DFT results

1. a-SiO2-Li2O (molar ratio 92.5:7.5): DFT (r2SCAN) (remark: a learned potential made the glass) ε(0) 4.64
2. a-SiO2-Al2O3-Na2O-B2O3 (molar ratio 68.4:13.2:10.5:7.9): DFT (r2SCAN) (remark: a learned potential made the glass) ε(0) 5.20
3. a-Si0.86Zr0.14O1.29N0.48: DFT (r2SCAN) (remark: a learned potential made the glass) ε(0) 7.03
4. a-ZrO2-HfO2-Ta2O5 (molar ratio 52:35:13): DFT (r2SCAN) (remark: a learned potential made the glass) ε(0) 21.1
5. a-Se61Sb21Ge18: DFT (r2SCAN) (remark: a learned potential made the glass) ε(0) 16.4
6. a-Te55Sb32As13: DFT (r2SCAN) (remark: a learned potential made the glass) ε(0) 42.0
7. a-Ge48S36Si16: r2SCAN with HSE06's shift (remark: a learned potential made the glass) n at 1550 nm 3.668
8. a-S54Ge31Te15: r2SCAN with HSE06's shift (remark: a learned potential made the glass) n at 1550 nm 2.364
9. a-Te58Ge32Si10: DFT (r2SCAN) (remark: a learned potential made the glass) ε(0) 21.3
10. a-Ta2O5-ZrO2-Y2O3-Sc2O3 (molar ratio 28.1:43.8:15.6:12.5): r2SCAN+rVV10 (remark: a learned potential made the glass) mass density 6.358 g/cm^3, E 123 GPa, average cation coordination 6.29, bond length averaged over all bonds 2.118 angstrom, energy of formation -3.49 eV/atom
11. amorphous Zr84Al9Ta7 oxide: r2SCAN with HSE06's shift (remark: a learned potential made the glass) calculated Tauc bandgap Eg 5.05 eV, n at 633 nm 2.153
12. a-Al0.61Mg0.23Sr0.16O0.56N0.5: r2SCAN with HSE06's shift (remark: a learned potential made the glass) calculated Tauc bandgap Eg 3.56 eV, n at 633 nm 1.906